Computed values

When a neutral platinum-site vacancy (site 1 of 4) in Mn₂Pt₉Pd (#123) (48-atom supercell) is calculated with DFT (r2SCAN), the mean outward shift of the defect site's first shell of neighbours is -0.043 Å and the largest shift of a host atom is 0.075 Å.
When a neutral hydrogen-site vacancy in Li₄HF₃ (#221) (32-atom supercell) is calculated with hybrid DFT (HSE06), the mean outward shift of the defect site's first shell of neighbours is 0.033 Å and the largest shift of a host atom is 0.033 Å.
We ran DFT (r2SCAN) on a neutral antimony-site vacancy (site 1 of 2) in Sc₄Sb₃Te (#65) (32-atom supercell) and found that its mean outward shift of the defect site's first shell of neighbours is 0.029 Å and its largest shift of a host atom is 0.032 Å.
When a neutral selenium-site vacancy in NbSnS₂Se₂ (#164) (24-atom supercell) is calculated with r2SCAN+D3(BJ), the mean outward shift of the defect site's first shell of neighbours is 0.382 Å and the largest shift of a host atom is 0.432 Å.